DFT results

1. SbP<sub>2</sub>O<sub>7</sub> (P2<sub>1</sub>/c): r²SCAN compression modulus 49 GPa
2. Ca<sub>3</sub>Ag<sub>4</sub>Al<sub>7</sub> (C2/m): r²SCAN E<sub>form</sub> -0.29 eV atom⁻¹
3. Ta<sub>2</sub>NbSe<sub>4</sub> (C2/m): r²SCAN compression modulus 94 GPa
4. V<sub>3</sub>Pd<sub>12</sub>Al (P4/mmm): r²SCAN computed E<sub>g</sub> 0.00 eV
5. CsTl<sub>2</sub>MnCl<sub>5</sub> (I4/mcm): r²SCAN+U+rVV10 number of electrons in occupied 5p states per Cs atom 6.0, occupied Cs 5p band center relative to the valence band maximum -6.58 eV, number of electrons in occupied 6s states per Tl atom 1.9, occupied Tl 6s band center relative to the valence band maximum -3.13 eV, number of electrons in occupied 6p states per Tl atom 0.8, number of electrons in occupied 3d states per Mn atom 5.2
6. Tl2Cr2US6 (C2/m): r²SCAN number of electrons in occupied 5f states per U atom 2.9, occupied U 5f band center relative to the valence band maximum -0.84 eV, number of electrons in occupied 3p states per S atom 4.6, occupied S 3p band center relative to the valence band maximum -3.30 eV
7. YMgSc<sub>4</sub>Se<sub>8</sub> (R3m): r²SCAN+rVV10 Drude plasma energy ħΩ_p 1.84 eV, RMS Fermi velocity 2.83 ×10⁵ m/s, interconnect figure of merit ρλ 42.3 ×10⁻¹⁶ Ω m², minimum plasma energy ħω_p 1.80 eV, maximum plasma frequency 1.86 eV, ρ × λ (best axis) 41.6 ×10⁻¹⁶ Ω m²
8. Eu<sub>2</sub>TiF<sub>8</sub> (C2/m): r²SCAN number of electrons in occupied 5d states per Eu atom 0.7, mean energy of the filled europium 5d states measured from the Fermi level -6.73 eV, number of electrons in occupied 4f states per Eu atom 6.6, mean energy of the filled europium 4f states measured from the Fermi level -0.56 eV, number of electrons in occupied 3d states per Ti atom 1.9, mean energy of the filled titanium 3d states measured from the Fermi level -4.88 eV
9. K<sub>3</sub>PmY<sub>2</sub>Te<sub>6</sub> (C2/m): r²SCAN+rVV10 E<sub>form</sub> -1.67 eV atom⁻¹
10. MnPt<sub>2</sub>Au<sub>6</sub> (C2/m): r²SCAN largest magnetic moment from the spin density integrated over an atomic sphere 4.26 Bohr magnetons
11. Sr<sub>2</sub>MgPd<sub>4</sub>Al<sub>3</sub> (P-4m2): r²SCAN hyperbolic window width 0.00 eV, avg. Im ε<sub>inter</sub> for λ from 800 to 2500 nm 39
12. ZrZnGa<sub>6</sub> (Cmmm): r²SCAN density of states at the Fermi energy 0.32 per eV per atom